clean Si(001)-2×1, reaction AsH2C(CH3)3(g) → AsHC(CH3)3* + H* (dissociative adsorption) at neighbouring atoms of two dimers in one row (bare Si and bare Si), 2.36 nm² cell by r2SCAN+rVV10 -> transition-state interatomic distance of the As–Si bond made in the reaction 2.37 Å, transition-state interatomic distance of the H–Si bond made in the reaction 1.94 Å, R(As-H) in the transition-state geometry, bond broken 1.74 Å, minimum possible magnitude of the imaginary frequency at the saddle point 708 1/cm